Within r2SCAN+rVV10, Si2H6 on non-crystalline Si3N4 with surface densities of 4.3 NH2 and 4.3 NH per nm² (coverage 0.86 × 10¹⁴ cm⁻², molecular state) (remark: one small patch, and a learned potential made the glass; the surface is metastable, as it has a lower form) is found to have a shortest nonbonded distance from adsorbate Si to surface N of 3.07 Å, a largest change in Si-H bond length on adsorption of 0.017 Å and a largest change in Si-Si bond length on adsorption of -0.002 Å.